Computed values

We ran RPBE on the (112) surface of KPdSn3 (I4mm) (remark: on the Pd side of (112), C next to K and Pd, O to K and Sn) and found that its DFT-RPBE CO₂ dissociation barrier starting from the gas-phase molecule is 1.326 eV, its dissociation barrier of adsorbed CO₂ (RPBE) is 1.42 eV and its DFT-RPBE transition state energy for dissociative chemisorption of CO₂ is 1.33 eV.
When PtGe₆₄ (R3̄m) is calculated with r2SCAN meta-GGA, the magnetic moment is 0.00 μ_B/atom.
When TmRhAl (Pnma) is calculated with r2SCAN meta-GGA, the ρ is 9.01 g/cc, the energy relative to competing phases is -48 meV atom⁻¹ and the total density of states (TDOS) at EF is 0.49 per eV per atom.
We ran G0W0 with the Bethe-Salpeter equation (from r2SCAN) on wurtzite-derived Zn₃MoN₄ (remark: estimated for the indirect exciton, with the direct one at 3.26 eV) and found that its calculated G0W0+BSE optical gap is 3.02 eV.
When Zn₃SeS₂ (Cmc2₁) is calculated with r2SCAN+rVV10, the shear modulus of elasticity is 33 GPa and the elastic modulus is 86 GPa.
We ran r2SCANh on Bi₇AlSi₈O₂₈ (C2) and found that its ΔEf is -2.33 eV atom⁻¹.
We ran r2SCAN meta-GGA on Sn2SiO6 (C2/c) and found that its volume per atom is 17.2 Å³/atom.
When lead-tin yellow type I (P4₂/mbc) is calculated with G0W0 with spin-orbit coupling, the calculated band gap Eg is 3.66 eV.